Computed values

Compound & Method & Spin magnetic moment of W [μ_B] \\
\hline
monoclinic W$_{18}$O$_{49}$ & r2SCAN+D3 & 0.00 \\